DFT results

r2SCAN+rVV10 gives Fr4CrPo4 (I-42m) a mean Bader charge (Fr) of 0.74 e, a mean Bader charge (Cr) of 0.86 e and a mean Bader charge (Po) of -0.96 e.

r2SCAN gives LaMg2Pd9 (P4/mmm) a mean Bader charge (La) of 1.47 e, a mean Bader charge (Mg) of 1.62 e and a mean Bader charge (Pd) of -0.52 e.